Computed values

As measured, TiB (Pnma) has a density of 4.565 g/cm³ (X-ray density). r2SCAN predicts that TiB in Cmcm has a lattice parameter a of 3.284 angstrom, a cell parameter along the b axis of 8.478 angstrom, a cell parameter along the c axis of 3.050 angstrom, a volumetric mass density of 4.590 g/cc and a mean distance to the closest neighbouring atom of 2.087 angstrom.
r2SCAN predicts that CuAs3O8 in C2/m has an E_f of -1.08 eV per atom.
BLYP gives YCo2NiB in P4/mmm (on the lattice of YRh2NiB) an electronic DOS in a window of about ±0.2 eV centered on the Fermi energy of 0.352 states/eV per atom and a maximum site-projected spin moment of 0.000 Bohr magnetons.
r2SCAN predicts that ordered InBr0.25Cl0.75 in Cm has a hole effective mass (harmonic mean over directions) of 0.404 m_0, a maximum phonon frequency at Γ (simulation cell) of 140.4 cm-1 and a formation energy referenced to the Cmcm phases of InCl and InBr of 4.182 meV per atom.
HISS gives ordered PbS0.25Se0.5Te0.25 in C2/m (remark: doubtful) a hole effective mass (harmonic mean over directions) of 0.133 m_0.
r2SCAN predicts that Al4Se3Po2 in C2/m has a min. optical phonon freq. at Γ (imag. as negative) of 29.37 cm-1.
r2SCAN predicts that Zr2Cu3Ga in R-3m has a volume of 15.6 A^3/atom.
PBEsol+SOC gives TiV in Cmmm (on the lattice of TiNb) an electronic DOS in a window of about ±0.2 eV centered on the Fermi energy of 2.179 states/eV per atom, a maximum site-projected spin moment of 0.950 Bohr magnetons and a largest magnitude of the atomic orbital moment μ_L of 0.016 Bohr magnetons.
LDA gives Si5CGe4 in I-4m2 a volume of 18.1 A^3/atom.
r2SCAN+SOC gives BaSrCu2Ga2 in P-3m1 an electronic DOS in a window of about ±0.2 eV centered on the Fermi energy of 0.909 states/eV per atom.
PBEsol+DMFT predicts that Pt3Pd in I4/mmm (-1.5% biaxial strain in the (001) plane) has a largest long-lived d-shell local moment in the paramagnetic state of 0.080 Bohr magnetons, a max. d-shell μ_inst of 0.789 Bohr magnetons and a quasi-particle mass in units of the bare band mass of 1.029.
vdW-DF gives ordered Hf0.5Ti1.5GeC3 in P3m1 (remark: doubtful: it includes the strain energy of another functional's geometry) an E_f of -0.05 eV per atom.